Calculated properties

With r2SCAN+rVV10, we obtain for BaHgCl2F (I4/mmm) a net magnetic moment of 0.00 μB per atom. Calculations on KBaHg<sub>2</sub> (Fm-3m) with GGA-PBE yield a net magnetic moment of 0.00 μB per atom. With r²SCAN, we obtain for Cs<sub>2</sub>LiPS<sub>4</sub> (Imm2) a net magnetic moment of 0.00 μB per atom. With r²SCAN, we obtain for TlAu2Te2 (I4/mmm) a net magnetic moment of 0.00 μB per atom. With r²SCAN, we obtain for calcium monofluorophosphate (C2/m) a net magnetic moment of 0.00 μB per atom. Calculations on LiAgTe (P6<sub>3</sub>mc) with GGA-PBE yield a net magnetic moment of 0.00 μB per atom. With HSE, we obtain for LiZn<sub>2</sub>ScO<sub>4</sub> (R-3m) a net magnetic moment of 0.00 μB per atom. Calculations on Sr<sub>2</sub>RhH<sub>5</sub> (I4mm) with r2SCAN+rVV10 yield a net magnetic moment of 0.00 μB per atom. With r2SCAN+rVV10, we obtain for ditellurium chloride (Pnma) a net magnetic moment of 0.00 μB per atom. With r²SCAN, we obtain for YIrSi (F-43m) a net magnetic moment of 0.00 μB per atom. With r²SCAN, we obtain for TlLaMo<sub>2</sub>O<sub>8</sub> (I-4) a net magnetic moment of 0.00 μB per atom. With r²SCAN, we obtain for KAgCdAs<sub>4</sub> (I-4m2) a net magnetic moment of 0.00 μB per atom. With r2SCAN+rVV10, we obtain for lithium thiocyanate (Amm2) a net magnetic moment of 0.00 μB per atom. With r2SCAN+U, we obtain for goethite (FeO(OH)) (Pnma) a net magnetic moment of 0.00 μB per atom. With r²SCAN, we obtain for BaNiIn<sub>2</sub> (Cmcm) a net magnetic moment of 0.00 μB per atom. With r²SCAN, we obtain for MnFe3Rh4 (R-3m) a net magnetic moment of 2.29 μB per atom.